Calculated properties

formula, symmetry, system, method, γ_surf [J m⁻²]
orthorhombic NbMoPd4, Pmmm, "(110) facet, slab thickness = 9.0 Å", PET-MAD-S 1.6 (machine-learned potential), 1.9
tetragonal K3VO4 (tripotassium orthovanadate), I-42m, "(100) facet, slab thickness = 11.1 Å", r²SCAN+rVV10, 0.3